Computed values

BiMnRhSe4 in Pnma by r²SCAN+rVV10 => net magnetic moment μ 0.00 μB per atom